Computed values

Formula & Method & Remark & Thermodynamic threshold (T = 0 K) [eV] \\
\hline
gas-phase dissociative electron attachment e⁻ + AlMe(NH2)2 → Al(NH2)2 + CH3⁻ & ωB97M-V//ωB97X-D3(BJ) & not checked against measurements & 3.72 \\